Calculated properties

the (11-20) ordered LiBa0.5Sr0.5Bi surface (space group P-3m1, #164) (d_slab = 7.4 Å) was studied in PBEsol, where its calculated E_g (direct) equals 0.397 eV.
the (0 1 0) CaCuBi surface (space group Pnma, #62) (d_slab = 6.9 Å) was studied in HISS, where its calculated E_g (direct) equals 0.578 eV.